{"compound": "α-cristobalite SiO2(101) with 4.9 single silanols per nm²", "system": "reaction O-WF5* + N2H4 → O-WF4(NHNH2)* + HF (co-reactant's ligand exchange; following O-H* + WF6 → O-WF5* + HF; the grafted W is bonded to one O of the surface), 1.63 nm² cell", "method": "ωB97M-V//r²SCAN+rVV10", "remark": "r2SCAN+rVV10 missed its lab check on barriers; a higher saddle may lie on the way; a lower path may exist; the path ends above the lowest product, and the step's own rise may be far lower", "overall barrier (largest rise from any state to a later one, desorption included) [eV]": 1.38}